{"compound": "Li2HfVO4", "space_group": "P4/mmm", "method": "DFT (LDA)", "remark": "doubtful: it includes the strain energy of another functional's geometry", "formation energy [eV/atom]": -2.9}
{"compound": "Zn4CrAlO7", "space_group": "P6_3/mmc", "method": "PBE+U", "formation energy [eV/atom]": -2.2}